orthorhombic Li2O3Rb (Imm2) by PBEsol (remark: doubtful: the cell and its end members may not have kept one structure) → ΔE_mix vs. Immm RbO and Immm LiO 92.41 meV atom⁻¹